Simulation summary

Q: What does r²SCAN on HSE06 geometries give for Ir replacing Ga in IGZO [P2/m] (Ga and Zn ordered in rows, charge +3, spin 1/2, about Cs symmetry, nucleus: In with 6 O at 2.15 to 2.33 Å, 3.73 Å from the atom with the most spin) (remark: the isotropic part lacks core polarization)?
A: The ¹¹⁵In isotropic hyperfine constant is -10.5 MHz and the ¹¹⁵In anisotropic HF coupling A$_{aniso}$ (A∥ = A$_{iso}$ + 2A_aniso) is -0.19 MHz.

Q: What does HSE06 on r²SCAN geometries give for an O atom (bonded to 2 In and 2 Zn; 3.13 Å from the defect) at an O vacancy (charge +2; the missing O was bonded to 3 In and 1 Zn; nearest metals In at 2.4 Å, In at 2.4 Å, In at 2.5 Å, Zn at 2.5 Å and Zn at 3.2 Å) in amorphous In-Ga-Zn oxide (In:Ga:Zn = 4:1:1) (remark: such values missed their lab check; a learned potential made the glass)?
A: The ¹⁷O NMR quadrupolar coupling parameter C_Q is 2.74 MHz.

Task: estimate the HSE06 on r²SCAN geometries result for an O atom (bonded to 2 Ga and 1 Zn; 3.16 Å from the defect) at an O vacancy (charge 0; the missing O was bonded to 2 In and 1 Ga; nearest metals In at 1.6 Å, Ga at 1.9 Å, In at 2.0 Å, Ga at 3.2 Å and Ga at 3.2 Å) in amorphous In-Ga-Zn oxide (In:Ga:Zn = 1:3:2) (remark: such values missed their lab check; a learned potential made the glass).
Answer: ¹⁷O NMR quadrupolar coupling parameter C_Q 5.94 MHz

Task: estimate the RPBE//r²SCAN+rVV10 result for the reaction Hf(NMe2)4 → C8H23HfN4* + H* (by C-H scission; Hf(NMe2)4 = tetrakis(dimethylamido)hafnium) on pristine NiAl(110) (0.92 nm² cell) (remark: r2SCAN+rVV10 missed its lab check on barriers; crowded by its periodic images).
Answer: ΔE‡ (from the adsorbed state) 1.19 eV and saddle-point energy relative to the isolated reactants 1.70 eV

Task: estimate the PBE0-D3(BJ)//ωB97X-D3(BJ) result for the gas-phase reaction Hf(CH3O)3Cp + SiH(NH2)3 → HfH(CH3O)2Cp + Si(NH2)3(OCH3) (second reactant: a molecular model of a hydride on nitride; surface modeled: silicon nitride) (remark: not checked against measurements).
Answer: ΔH$_{r}$(T = 298 K) 32.8 kJ/mol

Q: What does detailed balance with unit sticking on rev-vdW-DF2 give for SiH$_{4}$ adsorbate on Si-terminated RhSi(011) with the MnP structure (lattice axes b < a < c) (remark: this method missed its lab check on binding energies)?
A: The log10 k$_{des}$ (s⁻¹) at 200 °C is 11.1, the log10 k$_{des}$ (s⁻¹) at 300 °C is 11.7 and the log10 k$_{des}$ (s⁻¹) at 400 °C is 12.1.

Q: What does r2SCAN meta-GGA give for the recoil ejection of F from the surface of α-quartz SiO2(0001) with 9.7 geminal silanols per nm², then modified (added HF: 0.7 per nm²) (kick along the outward normal to the F atom, which has 1 F-Si bond to the surface and lies 2.44 Å below the highest atom, 1.44 nm² cell at 0 K) (remark: on a coarse k-mesh that may miss the band edges)?
A: The calculated slab band gap before the recoil is 6.43 eV.

Task: estimate the scalar-relativistic ωB97M-V result for a single gas-phase pair of neutral Sb and La atoms (lowest electronic state found, relative to the separate atoms) (remark: not checked against measurements).
Answer: interaction potential at an internuclear distance of 1.4 Å 71.37 eV, interaction potential at an internuclear distance of 1.5 Å 49.75 eV, interaction potential at an internuclear distance of 1.6 Å 34.41 eV, interaction potential at an internuclear distance of 1.8 Å 15.59 eV, interaction potential at an internuclear distance of 2 Å 5.667 eV and interaction potential at an internuclear distance of 2.2 Å 0.587 eV

Q: What does DD-r²SCAN give for the Co interstitial in monoclinic hafnia (net spin 1 μB at charge 0 and 0 μB at charge -1) (remark: the host also self-traps holes; such values missed their lab check)?
A: The vertical emission energy for radiative hole capture at charge state -1 is 4.90 eV.

Task: estimate the DFT (PBEsol) result for tetragonal (P42/nmc) ZrO2 with Ga on 6.25% of the cation sites and compensating vacancies on 1.56% of the O sites (clamped to the polar phase's (111) plane at -2% biaxial strain, in its own lowest orientation, one quasi-random Zr30Ga2O63 cell) (remark: not checked against measurements).
Answer: shortest cell edge in the pseudocubic setting 5.048 Å, median of the three pseudocubic lattice parameters 5.056 Å and longest edge of the pseudocubic cell 5.192 Å

Q: What does ωB97M-V//ωB97X-D3(BJ) give for gaseous MoMeCl4 (name: tetrachloro(methyl)molybdenum)?
A: The positive-ion energy change on relaxing from the neutral's geometry (ion undergoes rearrangement) is -1.17 eV and the ΔE for anion relaxation from the neutral equilibrium structure is -0.46 eV.

Task: estimate the RPBE//rev-vdW-DF2 result for *MoF$_{5}$ → *MoF$_{4}$ + *F over Mo(110) (remark: it probably has a faster way to split).
Answer: intrinsic activation energy of the surface step, from the adsorbed reactant 0.13 eV and apparent activation barrier, referenced to the gas-phase reactant -2.49 eV